Simulation summary

- AuCu3-type Tl3Y (Pm-3m), dilute Mn solute: r2SCAN meta-GGA (remark: it replaces Tl; with a chemical potential of -0.07 eV for the replaced atom) heat of solution from its element 0.56 eV
- Ti7NbN8 (Fm-3m), dilute Sb solute: r2SCAN meta-GGA (remark: it replaces Nb; with a chemical potential of -1.65 eV for the replaced atom) heat of solution from its element 4.82 eV
- Ru3Co (P-6m2), dilute Nb solute: r2SCAN meta-GGA (remark: it replaces Co; with a chemical potential of 0.0 eV for the replaced atom) heat of solution from its element -1.00 eV
- Ti7AlN8 (Fm-3m), dilute oxygen at the nitrogen position (O_N): r2SCAN meta-GGA (remark: with a chemical potential of -2.84 eV for the replaced atom) heat of solution from its element -4.56 eV
- Ti3O (P-31c), dilute Ba solute on Ti's site: r2SCAN meta-GGA (remark: with a chemical potential of -0.14 eV for the replaced atom) heat of solution from its element 4.97 eV
- C54 titanium digermanide, dilute Ta solute: r2SCAN meta-GGA (remark: it replaces Ti; with a chemical potential of -1.33 eV for the replaced atom) heat of solution from its element -0.80 eV
- In4Pd2Y5 (Pbam), dilute Cr solute: r2SCAN meta-GGA (remark: it replaces In; with a chemical potential of -1.03 eV for the replaced atom) heat of solution from its element 0.64 eV
- D019 GaMn3, dilute W solute: r2SCAN meta-GGA (remark: it replaces Mn; with a chemical potential of -0.08 eV for the replaced atom) heat of solution from its element 0.59 eV
- D022 titanium trialuminide, dilute Pt solute: r2SCAN meta-GGA (remark: it replaces Ti; with a chemical potential of -1.72 eV for the replaced atom) heat of solution from its element -1.61 eV
- alpha-titanium, dilute Au solute: r2SCAN meta-GGA (remark: it replaces Ti) heat of solution from its element -0.87 eV, heat of solution at saturation 0.68 eV, change of volume -1.9 Å³ per solute atom, strongest binding with a neighbouring vacancy 0.34 eV
- alpha-Zr5Si4, dilute As solute: r2SCAN meta-GGA (remark: it replaces Si; with a chemical potential of -1.24 eV for the replaced atom) heat of solution from its element -1.91 eV
- chromium monogermanide (P2_13), dilute Se solute: r2SCAN meta-GGA (remark: it replaces Ge; with a chemical potential of 0.0 eV for the replaced atom) heat of solution from its element -0.03 eV
- 2H-niobium diselenide, dilute Mn solute: r2SCAN+rVV10 (remark: it replaces Nb; with a chemical potential of -2.67 eV for the replaced atom) heat of solution from its element -1.14 eV
- Ru7W (P-6m2), dilute Cu solute: r2SCAN meta-GGA (remark: it replaces Ru; with a chemical potential of -0.01 eV for the replaced atom) heat of solution from its element 0.69 eV
- Rh3LaSi2 (Imma), dilute P solute: r2SCAN meta-GGA (remark: it replaces Si; with a chemical potential of -2.19 eV for the replaced atom) heat of solution from its element -2.13 eV
- α-molybdenum monoboride, dilute Si solute: r2SCAN meta-GGA (remark: it replaces B; with a chemical potential of -1.05 eV for the replaced atom) heat of solution from its element 0.80 eV